[LDA on r²SCAN+rVV10 geometries] unsupported (101) nanosheet comprising 8 cationic layers of orthorhombic Pca21-Hf₀.₅Zr₀.₅O₂, Ps along c, interleaved Hf and Zr atomic layers, H⁺(ads) on the negative surface and OH⁻(ads) on the positive, 1 each per 37 Å² cell (remark: not checked against measurements; the bare film is only metastable): E_ads per charge pair put on the faces of the bare film by taking up H₂O (negative if favourable) = -3.217 eV
[HSE06 on r²SCAN+rVV10 geometries] unsupported (001) nanosheet comprising 4 cationic layers of orthorhombic Pca21-HfO₂, [001] polar axis, 1×2 in-plane supercell, 1 extra O²⁻ on the positive surface and 1 missing from the negative surface per 52 Å² (remark: not checked against measurements; it may have no barrier to the lower form; rough, as the bare film leaves this phase; only metastable): energy change ΔE on adding charges to the faces of the bare film, per pair (negative if exothermic) = 3.299 eV
[one-shot HSE06 on r²SCAN+rVV10 orbitals and geometries] unsupported (101) nanosheet comprising 6 cationic layers of orthorhombic Pca21-ZrO₂, [001] polar axis, 1×2 in-plane supercell, 1 extra O²⁻ on the positive surface and 1 missing from the negative surface per 74 Å² (remark: not checked against measurements; the bare film is only metastable): energy change ΔE on adding charges to the faces of the bare film, per pair (negative if exothermic) = -0.922 eV, ionization energy shift with respect to the bare film (referenced to the bulk band edge, average of both faces) = 0.14 eV